Computed values

Formula, Symmetry, System, Method, Remark, Highest-frequency Γ mode without LO–TO splitting [cm-1]
NbCu2, #71, -, r²SCAN, without LO-TO splitting, 231
dehydroxylated pyrophyllite (Al2Si4O11), -, "+2.25% biaxial strain in the (001) plane, other dimensions held", rVV10, without LO-TO splitting, 1032